According to r²SCAN, YAlS3 (Pnma) has an atomic volume of 19.2 Å^3/atom.